Calculated properties

| crystal | space group | theory | result |
|---|---|---|---|
| hexagonal Nb₂V₃Fe | P6₃/mmc | r2SCAN | bare intraband plasma frequency ħω_p 3.28 eV; smallest principal Drude plasma energy ħω_p 3.02 eV; energy of the lowest-lying plasmon 9.98 eV; solar absorptance at zero transmittance 38 %; VLT (10 nm film) 13 %; spectral extent of optical hyperbolicity 0.00 eV |
| tetragonal Ni₅Ga₂Al | I4/mmm | r2SCAN | bare intraband plasma frequency ħω_p 4.68 eV; smallest principal Drude plasma energy ħω_p 4.10 eV; energy of the lowest-lying plasmon 17.95 eV; Q_LSP (−ε′/ε″) at 633 nm 0.50; solar absorptance at zero transmittance 39 %; VLT (10 nm film) 33 % |
| MgRuIn2 | Cmcm | r2SCAN | bare intraband plasma frequency ħω_p 2.66 eV; smallest principal Drude plasma energy ħω_p 2.03 eV; energy of the lowest-lying plasmon 13.45 eV; Q_LSP (−ε′/ε″) at 633 nm 0.05; solar absorptance at zero transmittance 44 %; VLT (10 nm film) 32 % |
| rhombohedral La₂Ni₃Ru | R3̄m | r2SCAN | bare intraband plasma frequency ħω_p 3.25 eV; smallest principal Drude plasma energy ħω_p 3.09 eV; energy of the lowest-lying plasmon 10.10 eV; Q_LSP (−ε′/ε″) at 633 nm 0.13; solar absorptance at zero transmittance 39 %; VLT (10 nm film) 20 % |
| hexagonal SnTaTe₂ | P6̄m2 | r²SCAN+rVV10 | bare intraband plasma frequency ħω_p 3.50 eV; smallest principal Drude plasma energy ħω_p 1.84 eV; energy of the lowest-lying plasmon 17.55 eV; solar absorptance at zero transmittance 53 %; VLT (10 nm film) 35 %; spectral extent of optical hyperbolicity 0.14 eV |
| SrScAl4 | F-43m | r2SCAN | bare intraband plasma frequency ħω_p 4.17 eV; energy of the lowest-lying plasmon 13.56 eV; solar absorptance at zero transmittance 40 %; VLT (10 nm film) 16 %; interband ε2 averaged over 800–2500 nm 35 |
| tetragonal Sc₂TaAg | P4/mmm | r2SCAN | bare intraband plasma frequency ħω_p 4.19 eV; smallest principal Drude plasma energy ħω_p 3.66 eV; energy of the lowest-lying plasmon 13.51 eV; Q_LSP (−ε′/ε″) at 633 nm 0.27; solar absorptance at zero transmittance 39 %; VLT (10 nm film) 25 % |
| tetragonal BaMgCuGe₂ | I4̄m2 | r2SCAN | bare intraband plasma frequency ħω_p 4.00 eV; smallest principal Drude plasma energy ħω_p 3.59 eV; energy of the lowest-lying plasmon 12.64 eV; solar absorptance at zero transmittance 52 %; VLT (10 nm film) 31 %; spectral extent of optical hyperbolicity 0.00 eV |